Simulation summary

the reaction MoBr4* + Zn* → MoBr3* + ZnBr* on Mo(110) precovered with 14.3 Zn per nm², 1.12 nm² cell | harmonic transition-state theory on optB88-vdW//rev-vdW-DF2 (remark: the same calculation in rev-vdW-DF2 missed its lab check on clean surfaces' barriers; the barrier may be too low, as DFT didn't follow the whole path; DFT didn't follow the whole path; may be too fast, as any rise to the separated fragments isn't counted) | log10 of the forward rate constant in s⁻¹ (200 °C, per site at unit coverages) 10.9 | log10 of the forward rate constant in s⁻¹ (300 °C, per site at unit coverages) 11.2 | log10 of the forward rate constant in s⁻¹ (400 °C, per site at unit coverages) 11.5
surface reaction CO(a) → C(a) + O(a) on the Ru(0001) facet | harmonic transition-state theory on RPBE//rev-vdW-DF2 | log10 of the forward rate constant in s⁻¹ (200 °C) -12.9 | log10 of the forward rate constant in s⁻¹ (300 °C) -8.5 | log10 of the forward rate constant in s⁻¹ (400 °C) -5.4 | log10 of the backward rate constant in s⁻¹ (300 °C, per site at unit coverages) -5.5 | log10 of the reaction probability per collision from the gas (300 °C) -10.1